compound	symmetry	case	method	frequency below which heat is carried (50%) [cm-1]	frequency below which heat is carried (90%) [cm-1]
Ba3MnUS6	R-3c	at 300 K	r²SCAN+rVV10	35	108